Calculations on CaSr3Ba3 (0001) [No. 176] (thickness t = 13.7 Å) with hybrid DFT (HSE06) (remark: doubtful: it includes the strain energy of another functional's geometry) yield a surface energy of 0.34 J/m².